DFT (LDA) run on GST124 (R3m, #160), Cd_Sb defect (site 1 of 2), 1 in 8 finished: theoretical max. energy gap near E_F = 0.240 eV, theoretical energy gap between occupied and unoccupied states = 0.000 eV
PBEsol+DMFT run on Sr₂MoAlO₆ (Fm3̄m, #225), neutral Al_Mo defect, 40-atom cell finished: largest local d moment surviving at long times in the paramagnet = 0.231 μB, maximum instantaneous local moment of a d shell = 1.577 μB
DFT (PBEsol) run on LaCu₂GaGe (P4/nmm, #129), (100)-oriented surface, 4.2 Å film finished: theoretical electronic band gap = 0.0 eV
DFT (r2SCAN) run on Sr₂MgV₂O₈ (R3̄m, #166) finished: electron effective mass m* = 2.10 m₀
DFT (r2SCAN) run on Na₃Sr₃Sb₂Bi, (10-10) film, about 14 Å thick (on the ordered crystal's own axes), with Eu for the outermost Sr finished: net magnetic moment μ = 0.8 μB per atom
HSE06+D3 run on InRhBr6 (C2), sheet, 1 layer finished: theoretical smallest direct gap = 3.402 eV
TM run on In2TiO5 (Cmcm), neutral O vacancy (4-fold site), 32-atom cell finished: theoretical max. energy gap near E_F = 1.549 eV, theoretical energy gap between occupied and unoccupied states = 1.549 eV
DFT (r2SCAN) run on La4HfAs5 (I4), (100) surface, 9.4 Å film finished: work function Φ = 3.1 eV
PET-OMat-S (machine-learned potential) run on NbNiSi₂ (P4/nmm, #129) finished: average volume per atom = 14 A^3/atom
DFT (r2SCAN) run on SnGeSi₂O₈ (P2/m, #10), neutral V_Si defect, 48-atom cell finished: theoretical max. energy gap near E_F = 2.731 eV, theoretical energy gap between occupied and unoccupied states = 0.244 eV
SevenNet-0 (machine-learned potential) run on BaPdO₃ (P6₃mc, #186), (112̄0)-oriented surface, 11.3 Å film finished: surface formation energy = 0.6 J m-2
DFT (PBEsol) run on Ca2Au4AgAl3 (C222), Cu substituting for Au (site 2 of 3), 1 in 12 finished: electronic DOS in a window of about ±0.4 eV centered on the Fermi energy = 0.412 states/eV per atom
DFT (PBEsol) run on YAgCuIn (F-43m), (110) surface, 9.5 Å film finished: work function Φ = 3.8 eV
DFT (PBEsol) run on Sn₆Ge₅Si (P3m1, #156), neutral V_Ge defect (site 1 of 5), 36-atom cell, from the pure elements finished: formation energy E_f = 0.2 eV
HSE12s run on Y₂RuIn₃ (P6₃/mmc, #194), neutral Ruᵢ defect, 36-atom cell finished: electronic DOS in a window of about ±0.4 eV centered on the Fermi energy = 0.416 states/eV per atom
DFT (r2SCAN) run on SrCaAu₂Zn₂ (P3̄m1, #164), (112̄0)-oriented surface, 6.8 Å film finished: surface formation energy = 0.9 J m-2
BEEF-vdW run on Cd2Zn6S5Te3 (P3m1), Al substituting for Zn (site 5 of 6), 1 in 18 (remark: doubtful: it includes the strain energy of another functional's geometry) finished: ΔE_sub = 0.6 eV
r²SCAN+D3(BJ) run on LuHCl (R3̄m, #166), sheet, 1 layer (remark: doubtful) finished: work function Φ = 3.0 eV
MACE-MPA-0 (machine-learned potential) run on Ca₃MgS₂O₂ (Cmmm, #65) (remark: doubtful: the cell and its end members may not have kept one structure) finished: E_mix (ref. Ca₃MgO₄ and Ca₃MgS₄, both Cmmm) = 263.2 meV atom⁻¹
hybrid DFT (HSE06) run on half-Heusler HfRuSb, (110)-oriented surface, 13.2 Å film finished: theoretical electronic band gap = 0.0 eV
r²SCAN+SOC run on Y₄CSeS₂ (P2/m, #10) finished: electronic DOS in a window of about ±0.4 eV centered on the Fermi energy = 0.275 states/eV per atom
TM run on FeInGaO₄ (Imma, #74), neutral V_Ga defect, 28-atom cell finished: electronic DOS in a window of about ±0.4 eV centered on the Fermi energy = 0.226 states/eV per atom, spin polarisation of the electronic states near the Fermi level = -80.26 %, net magnetic moment of the simulation cell (spin only) = 19 μB, maximum spin magnetic moment on a single atom = 3.978 μB
rev-vdW-DF2 run on TiRhCo₂ (P4/mmm, #123) finished: electronic DOS in a window of about ±0.4 eV centered on the Fermi energy = 1.305 states/eV per atom
DFT (PBEsol) run on Sc₄Ni₄GaSi₃ (P2/m, #10) finished: average volume per atom = 14 A^3/atom
HLE17 run on ZnMoF6 (C2/m), sheet, 1 layer finished: ionization potential = 9.1 eV
PET-OMat-S (machine-learned potential) run on YNi₄Sb₂ (P4₂/mnm, #136) finished: incompressibility = 122 GPa
SOGGA11 run on CsRbK₂Pt₂Te₄ (C2, #5) finished: average volume per atom = 42 A^3/atom
DFT (r2SCAN) run on thortveitite-type indium germanate, Se_In defect, 1 in 6 (remark: doubtful: this method may have relaxed the cell to another structure than the given one) finished: ΔE_sub = 6.6 eV
DFT (LDA) run on IrRhAl₂ (Fm3̄m, #225), (110)-oriented surface, 10.5 Å film (remark: doubtful: it includes the strain energy of another functional's geometry) finished: surface formation energy = 2.2 J m-2
DFT (PBEsol) run on Ba2CaB2S6 (C2/m), (100) surface, 9.9 Å film finished: surface formation energy = 0.5 J m-2
MACE-MPA-0 (machine-learned potential) run on NiAs-type AlAs (P63/mmc), Li substituting for Al, 1 in 18 finished: ΔE_sub = -0.1 eV
HISS+SOC run on Ba₂HgPSb (P2₁/m, #11), (010)-oriented surface, 11.7 Å film finished: theoretical electronic band gap = 1.1 eV